r²SCAN gives Ir3Rh2Cr3 in Immm, no. 71 a shortest Cr–Ir bond length of 2.65 angstrom and a shortest Rh–Ir bond length of 2.67 angstrom.
r2SCAN+rVV10 predicts that HgAgSI in P2_12_12_1, no. 19 has a shortest Hg–S bond length of 2.37 angstrom, a shortest Ag–S bond length of 2.55 angstrom and a shortest Ag–I bond length of 2.77 angstrom.
r²SCAN gives Sn2Cu6Ca in P4/mmm, no. 123 a bulk modulus B of 86 GPa.
r2SCAN+U predicts that KLi3Cu4F12 in C2/m has a V/N of 11 Å³/atom.